[BEEF-vdW] IrAl2 (Fm-3m, no. 225): density of states within about 0.4 eV of the Fermi level = 0.429 states/eV per atom
[HSE06] LaAg2AlIn (I4mm, no. 107), 1:1 superlattice: density of states within about 0.4 eV of the Fermi level = 0.483 states/eV per atom
[PET-OMAD-S (machine-learned potential)] ordered Hf0.5Ti0.5V2MoN2 (Pmn21, no. 31), 2:2 superlattice: volume = 11.6 Å³ per atom
[PBEsol] Ca2Eu2As2O (Cmm2, no. 35), 2:2 superlattice: volume = 23.3 Å³ per atom
[MGGAC] TaFe2Pt (P4/mmm, no. 123): density of states within about 0.4 eV of the Fermi level = 0.540 states/eV per atom, spin polarisation near the Fermi level = -65.78 %, largest spin moment on one atom = 2.049 μB
[r2SCAN+SOC] Pd3CuAgSb (Pmma), 2 + 2 superlattice (remark: doubtful: it includes the strain energy of another functional's geometry): formation energy = -0.22 eV per atom
[PBEsol] Zr4Mn3Rh (P4/mmm, no. 123): formation energy = -0.27 eV per atom
[PBEsol] Ga4Se4TeS (Pmm2), 2 + 2 superlattice: volume = 27.8 Å³ per atom